- acac adsorbed on Mo(321), acac: acetylacetonate: rev-vdW-DF2 net Bader charge of the adsorbate -1.69 e, adsorbate-induced work function change, one adsorbate per 1.11 nm² -0.25 eV, highest harmonic wavenumber of the adsorbate 3028 cm⁻¹
- Ti(NMe2)4 adsorbed on Ru(0001), with a quarter layer of O in hcp hollows (2×2), molecular adsorption, coverage 0.99 nm⁻²: r2SCAN+rVV10 net Bader charge of the adsorbate 0.30 e, Φ(with adsorbate) − Φ(without adsorbate) -2.08 eV